Computed values

Within ωB97M-V//ωB97X-D3(BJ), the gas-phase ligand exchange Mo((CH3)3CN)2Cl2 + AlH3 → MoH((CH3)3CN)2Cl + AlH2Cl (remark: not checked against measurements) is found to have a TS enthalpy at 298 K relative to separated reactants (singlet pathway, step 2 of 2) of -105.1 kJ mol⁻¹.
the gas-phase ligand exchange Hf(N(CH3)2)3Cp + BH3 → HfH(N(CH3)2)2Cp + BH2N(CH3)2 was studied in ωB97M-V//ωB97X-D3(BJ) (remark: not checked against measurements), where its TS enthalpy at 298 K relative to separated reactants (singlet pathway, step 2 of 2) equals -121.8 kJ mol⁻¹.
the gas-phase insertion MoH2(EtCp)2 + SiF2 → MoH(SiHF2)(EtCp)2 was studied in PBE0-D3(BJ)//ωB97X-D3(BJ) (remark: the same calculation in ωB97M-V missed its lab check on activation energies; part of the path wasn't followed, so the barrier may be higher), where its Δ‡H at 298 K referenced to the separated reactants (singlet reaction path) equals 7.5 kJ mol⁻¹.
the gas-phase reaction of WCl6 with Al(N(CH3)2)3 giving W(N(CH3)2)Cl5 and Al(N(CH3)2)2Cl by ligand exchange was studied in ωB97M-V//ωB97X-D3(BJ) (remark: not checked against measurements), where its TS enthalpy at 298 K relative to separated reactants (singlet pathway, step 2 of 2) equals -51.0 kJ mol⁻¹.
the gas-phase oxidative addition Ru(dmbd)(CO)2 + PH3 → RuH(dmbd)(PH2)(CO)2 (dmbd: 2,3-dimethylbutadiene) was studied in PBE0-D3(BJ)//ωB97X-D3(BJ) (remark: the same calculation in ωB97M-V missed its lab check on activation energies; a lower saddle may exist), where its TS enthalpy at 298 K relative to separated reactants (singlet pathway, step 2 of 2) equals -48.8 kJ mol⁻¹.
Within r2SCAN-D4//ωB97X-D3(BJ), the gas-phase ligand exchange NbH3Cp2 + AlCl3 → NbH3CpCl + AlCpCl2 (remark: not checked against measurements) is found to have a TS enthalpy at 298 K relative to separated reactants (singlet pathway, step 1 of 2) of 65.9 kJ mol⁻¹.
Within PBE0-D3(BJ)//ωB97X-D3(BJ), the vapor-phase conversion of NiCl2 into NiH(SiCl3)Cl2 via SiHCl3 oxidative addition (remark: the same calculation in ωB97M-V missed its lab check on activation energies; the saddle lies below the product; part of the path wasn't followed, so the barrier may be higher; a far lower saddle may exist) is found to have a ΔH‡(298 K) for the triplet path, referenced to separated reactants of 202.2 kJ mol⁻¹.
the gas-phase protolysis IrF6 + PH3 → Ir(PH2)F5 + HF was studied in PW6B95-D3(BJ)//ωB97X-D3(BJ) (remark: the same calculation in ωB97M-V missed its lab check on activation energies; strong spin-orbit coupling is left out), where its transition-state enthalpy (298 K, quartet, step 1 of 2) relative to infinitely separated reactants equals -30.4 kJ mol⁻¹.